DFT-r2SCAN run on cubic CaMg2 in Fd-3m (remark: metallic, and in good metals electrons carry most of the heat) finished: Wiedemann–Franz electronic thermal conductivity at 300 K = 79 W/(m K), bulk modulus divided by modulus of rigidity = 1.39, speed of sound (longitudinal) = 5.98 km/s, transverse acoustic velocity = 3.63 km/s, vm = 4.01 km/s, Debye characteristic temperature = 392 K, amorphous limit of the lattice thermal conductivity = 0.79 W/(m K); vs measured: CaMg2 (P63/mmc): Debye temperature 426 K (from elastic constants)
DFT-HSE06 run on tetragonal Cs4S4Ti in P42/nmc finished: computed band gap = 3.66 eV